DFT results

half-Heusler zirconium nickel stannide [F-43m]
functional: r2SCAN+rVV10
density: 7.88 g/cc
signed distance to the hull of all other phases (positive above): -191 meV per atom
cohesive energy of the solid: 5.56 eV per atom
experiment: density = 7.81 g/cm³ (MgAgAs type, X-ray density, X-ray powder diffraction)

Ba2NiRuO6 [P63/mmc]
functional: r2SCAN
density: 6.72 g/cc
signed distance to the hull of all other phases (positive above): 73 meV per atom
cohesive energy of the solid: 5.18 eV per atom
Fermi-level density of states: 0.14 per eV per atom

ordered InSe0.75S0.25 [P63mc]
functional: r2SCAN
density: 5.04 g/cc
signed distance to the hull of all other phases (positive above): 5 meV per atom
cohesive energy of the solid: 3.20 eV per atom

HgAg2SiSe3S [Cm]
functional: r2SCAN+rVV10
density: 6.11 g/cc
signed distance to the hull of all other phases (positive above): 42 meV per atom
cohesive energy of the solid: 3.20 eV per atom

V2InCl6 [P-31m]
functional: r2SCAN
density: 3.02 g/cc
signed distance to the hull of all other phases (positive above): 41 meV per atom
cohesive energy of the solid: 3.70 eV per atom

Ag5YBa2S6 [C2/m]
functional: r2SCAN
density: 5.58 g/cc
signed distance to the hull of all other phases (positive above): -11 meV per atom
cohesive energy of the solid: 4.12 eV per atom

Sr3ZnO4 [R-3c]
functional: r2SCAN
density: 5.21 g/cc
signed distance to the hull of all other phases (positive above): 61 meV per atom
cohesive energy of the solid: 4.87 eV per atom

Co5Fe4 [I4/mmm]
functional: r2SCAN
density: 8.42 g/cc
signed distance to the hull of all other phases (positive above): -2 meV per atom
cohesive energy of the solid: 4.90 eV per atom
Fermi-level density of states: 0.33 per eV per atom